Simulation summary

OH/Si(111) (1 ML, atop), Cl atom (in ClMoO2; bonded to Mo) of the adsorbed product of the step O-H* + MoO2Cl2 → O-MoO2Cl* + HCl, adsorption density 0.87 nm⁻² by r2SCAN on r2SCAN+rVV10 geometries (remark: an idealized termination; the product may have lower forms; less sure, as electrons probably drifted into a level that the hole pulls down) → Bader charge of Cl (with the core hole, counting its charge) 0.13 e, adsorbate's gain of Bader electrons with the core hole (which overstates the charge transfer) 0.45
RuAl in Pm$\bar{3}$m, V_Al–Cl complex, Cl adjacent to 8 Ru and 6 Al by r2SCAN → Bader charge of Cl -0.53 e, Bader volume of Cl 12.7 Å³
bare Ru(0001), Cl atom (bonded to Mo) of intact adsorbed MoCl5, coverage 0.99 per nm² by r2SCAN on r2SCAN+rVV10 geometries (remark: a charge-transfer final state, so the main line may lie higher) → Bader charge of Cl (with the core hole, counting its charge) 0.02 e, adsorbate's gain of Bader electrons with the core hole (which overstates the charge transfer) 0.88
bare, unpassivated ($\bar{1}$11) surface of the monoclinic polymorph of HfO$_{2}$, Cl atom (bonded to Zr, and to Hf of the surface; one of 2 alike) of intact adsorbed ZrCl4, adsorption density 0.76 nm⁻² by r2SCAN on r2SCAN+rVV10 geometries (remark: partly dissociated, with a bond stretched by over 18%) → Bader charge of Cl (ground state) -0.68 e, Bader charge of Cl (with the core hole, counting its charge) 0.04 e, adsorbate's gain of Bader electrons with the core hole (which overstates the charge transfer) 0.22, range of the initial-state Cl 2p3/2 shifts over the like atoms (highest less lowest) 0.31 eV
O(2×1)/Mo(110) with threefold-hollow adsorption at θ_O = 0.5, Cl atom (in AlCl2; bonded to Al; Cl-Al 2.08 Å) of reacted AlCl3 (split into AlCl2 (on O) and Cl (on Mo)), adsorption density 0.89 nm⁻² by r2SCAN on r2SCAN+rVV10 geometries (remark: other products may be lower) → Bader charge of Cl (ground state) -0.80 e, Bader charge of Cl (with the core hole, counting its charge) 0.01 e, adsorbate's gain of Bader electrons with the core hole (which overstates the charge transfer) 0.29
amorphous SiO2 with 4.1 OH per nm², Cl atom (bonded to Si; accepting an H bond from O; one of 2 alike) of intact adsorbed SiCl2, coverage 0.69 per nm² by r2SCAN on r2SCAN+rVV10 geometries (remark: one small patch, and a learned potential made the glass; the surface is metastable, as it has a lower form; at best metastable, as a reacted form is lower) → Bader charge of Cl (ground state) -0.75 e, Bader charge of Cl (with the core hole, counting its charge) 0.01 e, adsorbate's gain of Bader electrons with the core hole (which overstates the charge transfer) 0.11, range of the initial-state Cl 2p3/2 shifts over the like atoms (highest less lowest) 0.05 eV
pristine tungsten (110) substrate, Cl atom (bonded to H, and to W of the surface) of intact adsorbed HCl, adsorption density 0.88 nm⁻² by r2SCAN on r2SCAN+rVV10 geometries (remark: at best metastable, as a reacted form is lower) → Bader charge of Cl (ground state) -0.36 e, Bader charge of Cl (with the core hole, counting its charge) 0.04 e, adsorbate's gain of Bader electrons with the core hole (which overstates the charge transfer) 0.63
bare α-Al2O3(0001), Cl atom (bonded to Zr, and to Al of the surface; Cl-Zr 2.62 Å, Cl-surface Al 2.27 Å; one of 2 alike) of intact adsorbed ZrCl4, coverage 0.73 per nm² by r2SCAN on r2SCAN+rVV10 geometries → Bader charge of Cl (ground state) -0.74 e, Bader charge of Cl (with the core hole, counting its charge) 0.00 e, adsorbate's gain of Bader electrons with the core hole (which overstates the charge transfer) 0.19
bare Ir(111), Cl atom (bonded to Si) of intact adsorbed SiCl4, coverage 0.98 per nm² by r2SCAN on r2SCAN+rVV10 geometries (remark: at best metastable, as a reacted form is lower; a charge-transfer final state, so the main line may lie higher) → Bader charge of Cl (with the core hole, counting its charge) -0.05 e, adsorbate's gain of Bader electrons with the core hole (which overstates the charge transfer) 0.74
β-Si3N4(0001) with 6.0 NH2 and 6.0 NH per nm², Cl atom (in Cl2H2NSi; bonded to Si; one of 2 alike) of the adsorbed product of the step N-SiCl3* + NH3 → N-SiCl2(NH2)* + HCl (earlier: SiCl4 binds at N-H and loses Cl as HCl), coverage 0.67 per nm² by r2SCAN on r2SCAN+rVV10 geometries (remark: the product may have lower forms) → Bader charge of Cl (ground state) -0.78 e, Bader charge of Cl (with the core hole, counting its charge) 0.01 e, adsorbate's gain of Bader electrons with the core hole (which overstates the charge transfer) 0.12, range of the initial-state Cl 2p3/2 shifts over the like atoms (highest less lowest) 0.08 eV
bare TiN (100) substrate, Cl atom (bonded to Ti, and to Ti of the surface; one of 4 alike) of intact adsorbed TiCl4, adsorption density 0.86 nm⁻² by r2SCAN on r2SCAN+rVV10 geometries → Bader charge of Cl (ground state) -0.68 e, Bader charge of Cl (with the core hole, counting its charge) -0.06 e, adsorbate's gain of Bader electrons with the core hole (which overstates the charge transfer) 0.62
amorphous InGaZnO4 with 6.9 OH per nm², Cl atom (bonded to Ta, and to In of the surface) of intact adsorbed TaCl5, coverage 0.86 per nm² by r2SCAN on r2SCAN+rVV10 geometries (remark: one small patch, and a learned potential made the glass; the surface is metastable, as it has a lower form; at best metastable, as a reacted form is lower; a bond of the surface opens) → Bader charge of Cl (ground state) -0.62 e, Bader charge of Cl (with the core hole, counting its charge) 0.04 e, adsorbate's gain of Bader electrons with the core hole (which overstates the charge transfer) 0.19
ZnSe in F$\bar{4}$3m, chlorine on a selenium site at a coherent twin boundary (CTB) on (111), ortho-twin, in the +1 charge state by r2SCAN → Bader charge of Cl (on the site nearest the fault plane) -0.68 e, distance from Cl to its nearest atom (on the site nearest the fault plane) 2.628 Å, Bader charge of Cl (far from the fault) -0.68 e, distance from Cl to its nearest atom (far from the fault) 2.629 Å
pristine platinum (111) substrate, Cl atom (in ClMoO2; bonded to Mo) of the adsorbed product of the step MoO2Cl2 → MoO2Cl* + Cl*, adsorption density 0.94 nm⁻² by r2SCAN on r2SCAN+rVV10 geometries (remark: the program warned about the relaxation's electronic state; the product may have lower forms) → Bader charge of Cl (ground state) -0.48 e, Bader charge of Cl (with the core hole, counting its charge) 0.06 e, adsorbate's gain of Bader electrons with the core hole (which overstates the charge transfer) 0.67
bare (10$\bar{1}$0) facet of hexagonal wurtzite ZnO, Cl atom (bonded to 2 Zn of the surface) of the adsorbed product of the step MoO2Cl2 → MoO2Cl* + Cl*, adsorption density 0.75 nm⁻² by r2SCAN on r2SCAN+rVV10 geometries (remark: the product may have lower forms) → Bader charge of Cl (ground state) -0.58 e, Bader charge of Cl (with the core hole, counting its charge) 0.07 e, adsorbate's gain of Bader electrons with the core hole (which overstates the charge transfer) 0.31
beta-Ga$_{2}$O$_{3}$ (010) (clean surface), Cl atom (in Cl3Hf; bonded to Hf) of the adsorbed product of the step HfCl4 → HfCl3* + Cl*, adsorption density 0.73 nm⁻² by r2SCAN on r2SCAN+rVV10 geometries (remark: the surface is metastable, as it has a lower form; the product may have lower forms) → Bader charge of Cl (ground state) -0.59 e, Bader charge of Cl (with the core hole, counting its charge) 0.13 e, adsorbate's gain of Bader electrons with the core hole (which overstates the charge transfer) 0.26
bare Pnma-NiSi(010) (shortest cell edge along b), Cl atom (bonded to Ti, and to Si of the surface; one of 2 alike) of intact adsorbed TiCl4, adsorption density 0.89 nm⁻² by r2SCAN on r2SCAN+rVV10 geometries (remark: the thin slab distorts; the surface is metastable, as it has a lower form; may be in another magnetic state; at best metastable, as a reacted form is lower) → Bader charge of Cl (ground state) -0.74 e, Bader charge of Cl (with the core hole, counting its charge) -0.10 e, adsorbate's gain of Bader electrons with the core hole (which overstates the charge transfer) 0.59, range of the initial-state Cl 2p3/2 shifts over the like atoms (highest less lowest) 0.10 eV